DFT results

LDA predicts that Co substituting for Ag (site 2 of 2) in Ag3PS4 [Pmn21] (1 in 12) (remark: doubtful: it includes the strain energy of another functional's geometry) has a substitution energy E_sub of 0.71 eV.
HSE06 gives a Zn dopant on a Ga site (ZnGa) in ordered In0.5Ga0.5AlO3 [R3m, rhombohedral] (site fraction 1/4) a substitution energy E_sub of 3.17 eV.
r²SCAN+rVV10 gives a H dopant on an O site (H_O) in rutile VO2 [P4_2/mnm, tetragonal] (site fraction 1/16) a substitution energy E_sub of 3.35 eV.
LDA gives a Mn dopant on a Cr site (MnCr) in Y-Cr-Fe compound Y2CrFe [R3m, rhombohedral] (site fraction 1/7) (remark: doubtful: it includes the strain energy of another functional's geometry) a substitution energy E_sub of -0.48 eV.
AM05 predicts that a Mn dopant on a Ru site (MnRu) (14-fold site) in Ca-Nb-Ru compound CaNb2Ru3 [P4/mmm, tetragonal] (site fraction 1/12) (remark: doubtful: it includes the strain energy of another functional's geometry) has a substitution energy E_sub of 0.34 eV.
mBEEF predicts that an Ir dopant on a Sr site (IrSr) (9-fold site) in Ruddlesden–Popper Sr3Ti2O7 (site fraction 1/12) (remark: doubtful: it includes the strain energy of another functional's geometry) has a substitution energy E_sub of 8.95 eV.
PET-MAD-S 1.6 (machine-learned potential) gives a Zn dopant on an Al site (ZnAl) in Sr-Ga-Al compound Sr3Ga2Al2 [C2/m, monoclinic] (site fraction 1/8) a substitution energy E_sub of 0.10 eV.
MACE-MPA-0 (machine-learned potential) predicts that Zn substituting for Mg in CaMg2Co9 [C2/m] (1 in 6) has a substitution energy E_sub of 0.36 eV.
r2SCAN gives a K dopant on a Ba site (KBa) in barium lanthanum fluoride BaLaF5 [C2/c, monoclinic] (site fraction 1/6) a substitution energy E_sub of 7.33 eV.
r2SCAN gives a Cd dopant on an Ag site (CdAg) in palladium silver phosphide Pd5AgP [P4/mmm, tetragonal] (site fraction 1/4) a substitution energy E_sub of -1.14 eV.
PBEsol gives a Sn dopant on an In site (SnIn) in Zr-Pd-Cu-In compound Zr2PdCu3In2 [P-4m2, tetragonal] (site fraction 1/8) a substitution energy E_sub of -0.04 eV.
PBEsol predicts that V substituting for Sr in infinite-layer SrCuO2 [P4/mmm] (1 in 8) (remark: doubtful) has a substitution energy E_sub of 2.18 eV.
r2SCAN predicts that a Ni dopant on an In site (NiIn) (6-fold site) in indium sulfide In3S4 [I4_1/amd, tetragonal] (site fraction 1/12) (remark: doubtful) has a substitution energy E_sub of -0.57 eV.
PBEsol predicts that a Zn dopant on a Ge site (ZnGe) (site 1 of 2) in strontium lanthanum ruthenium germanide SrLaRu2Ge2 [P4mm, tetragonal] (site fraction 1/8) has a substitution energy E_sub of 1.56 eV.
HSE06 predicts that a Ga dopant on an Al site (GaAl) (next to 2 P and 2 Sb) in Al3PAsSb [C222_1, orthorhombic] (site fraction 1/12) (remark: doubtful: it includes the strain energy of another functional's geometry) has a substitution energy E_sub of 0.27 eV.
HSE06 gives a Se dopant on a Te site (SeTe) in AgGaSTe [I2_12_12_1, orthorhombic] (site fraction 1/8) (remark: doubtful: it includes the strain energy of another functional's geometry) a substitution energy E_sub of -0.43 eV.